First-principles data

Cs2RbMnF6 [I4/m] | r²SCAN+U | hole mass (in the ab plane) 31 m_e | hole mass (along c) 1.6 m_e
tetragonal trimolybdenum phosphide [I-42m] | r2SCAN meta-GGA | absorption of a small sphere in water (400 to 700 nm) 9.7 μm²/μm³ | absorption of a small sphere in water (700 to 1350 nm) 2.9 μm²/μm³
rhombohedral La3ScO6 [R-3] | r²SCAN shifted to the HSE06 gap | refractive index at long wavelengths 1.96 | electronic permittivity 3.84 | refractive index at 589 nm 2.00 | birefringence at long wavelengths 0.019 | birefringence at 589 nm 0.020 | Abbe number 39
hexagonal Ca5V3O13 [P63/m] | r²SCAN shifted to the HSE06 gap | refractive index at long wavelengths 1.88 | electronic permittivity 3.53 | refractive index at 589 nm 1.92 | birefringence at long wavelengths 0.021 | birefringence at 589 nm 0.026 | Abbe number 31